Computed values

With scalar-relativistic r2SCAN, we obtain for a two-atom system of uncharged Sn and Te in free space (lowest electronic state found, unrestricted calculation) a ⟨S²⟩ at 0.8 Å of 2.12, a ⟨S²⟩ at 0.9 Å of 0.00, a ⟨S²⟩ at 1 Å of 0.00, a ⟨S²⟩ at 1.1 Å of 0.00, a ⟨S²⟩ at 1.2 Å of 0.00 and a ⟨S²⟩ at 1.3 Å of 0.00. Calculations on a two-atom system of uncharged Al and Sn in free space (lowest electronic state found, unrestricted calculation) with scalar-relativistic r2SCAN (remark: the basis may hold a barely bound electron too tightly) yield a ⟨S²⟩ at 0.4 Å of 0.75. With scalar-relativistic r2SCAN, we obtain for a two-atom system of uncharged Ag and Sb in free space (lowest electronic state found, unrestricted calculation) a ⟨S²⟩ at 0.8 Å of 0.00, a ⟨S²⟩ at 0.9 Å of 0.00, a ⟨S²⟩ at 1 Å of 0.00, a ⟨S²⟩ at 1.1 Å of 0.00, a ⟨S²⟩ at 1.2 Å of 2.01 and a ⟨S²⟩ at 1.3 Å of 2.01. Calculations on a two-atom system of uncharged Sc and Br in free space (lowest electronic state found, unrestricted calculation) with scalar-relativistic r2SCAN yield a ⟨S²⟩ at 0.25 Å of 0.00, a ⟨S²⟩ at 0.3 Å of 0.00, a ⟨S²⟩ at 0.35 Å of 0.00, a ⟨S²⟩ at 0.4 Å of 0.00, a ⟨S²⟩ at 0.45 Å of 0.00 and a ⟨S²⟩ at 0.5 Å of 0.00.